{"compound": "B1 Ir1", "space_group": "Cmcm", "method": "r²SCAN", "Ir 5d electron count per atom (filled states)": 7.8, "DOS-weighted average of E − EF over occupied Ir 5d states [eV]": -4.39, "B 2p electron count per atom (filled states)": 2.4, "DOS-weighted average of E − EF over occupied B 2p states [eV]": -5.76}